Simulation summary

Calculations on SiHMe3 adsorbed on GaN(0001), with OH on three in four of the top Ga atoms and H2O on the rest (coverage 0.95 per nm², intact) with r2SCAN+rVV10 (remark: the slab has an unscreened polarization field; the surface is metastable, as it has a lower form) yield a d_min(H_ads···O_surf), nonbonded of 2.41 Å.